Simulation summary

When Ra2YbPuO6 (radium ytterbium plutonium oxide) (Fm-3m) is calculated with r²SCAN+U, the formation energy is -3.25 eV/atom.
We ran r²SCAN on CsFeIO6 (P312) and found that its formation energy is -1.00 eV/atom.
When MgCu2-type BaPd2 is calculated with r²SCAN, the formation energy is -0.65 eV/atom.
We ran r²SCAN+rVV10 on K2PdICl3 (Amm2) and found that its formation energy is -1.51 eV/atom.
We ran r²SCAN+U on CsLiUI6 (cesium lithium uranium iodide) (P-31c) and found that its formation energy is -1.32 eV/atom.
We ran r²SCAN on Sc4CoZn intermetallic (C2/c) and found that its formation energy is -0.19 eV/atom.
We ran r²SCAN on V12Co3Ni (Pmmm) and found that its formation energy is -0.16 eV/atom.
We ran r²SCAN on Ti2VPtN (titanium vanadium platinum nitride) (P4/mmm) and found that its formation energy is -1.25 eV/atom.
When Ga2TiF6 (gallium titanium fluoride) (C2/m) is calculated with r²SCAN+U+rVV10, the formation energy is -2.73 eV/atom.
Experimentally, Ca4Al2(CO3)(OH)12·5H2O (P1) has a formation enthalpy of -8250 kJ/mol for Ca4Al2(CO3)(OH)12(H2O)5 (298 K). We ran r²SCAN+rVV10 on monocarboaluminate (Ca4Al2(CO3)(OH)12·5H2O) and found that its formation energy is -1.77 eV/atom.
We ran r²SCAN on Y4NS3 (I4/mmm) and found that its formation energy is -2.09 eV/atom.
We ran r²SCAN+U on K3HgNi2F9 (P-3m1) and found that its formation energy is -2.49 eV/atom.
We ran r²SCAN+U+rVV10 on Fe2PtI8 (C2/m) and found that its formation energy is -0.18 eV/atom.
We ran r²SCAN on Ru2RhAl3 intermetallic (P4/mmm) and found that its formation energy is -0.89 eV/atom.
We ran r²SCAN on La5Sn2 (C2/c) and found that its formation energy is -0.58 eV/atom.
We ran r²SCAN+rVV10 on C9H13NO4 (Cc) and found that its formation energy is -0.42 eV/atom.
When CeAgIBr4 (C2/m) is calculated with r²SCAN+rVV10, the formation energy is -1.23 eV/atom.
We ran r²SCAN on Pd6AgZn5 intermetallic (Immm) and found that its formation energy is -0.52 eV/atom.
When La2RhGe6 (lanthanum rhodium germanide) (P-3m1) is calculated with r²SCAN, the formation energy is -0.59 eV/atom.
We ran r²SCAN on V2Pd8Cu intermetallic (C2/m) and found that its formation energy is -0.20 eV/atom.
We ran r²SCAN on Mg2AuGe (magnesium gold germanide) (P4/mmm) and found that its formation energy is -0.31 eV/atom.
We ran r²SCAN+U on terbium ferroborate (P3_121) and found that its formation energy is -2.50 eV/atom.
When CsLuTe2 (cesium lutetium telluride) (P6_3/mmc) is calculated with r²SCAN+rVV10, the formation energy is -1.58 eV/atom.
When Ba3Ag2Sn3 intermetallic (Cmcm) is calculated with r²SCAN, the formation energy is -0.60 eV/atom.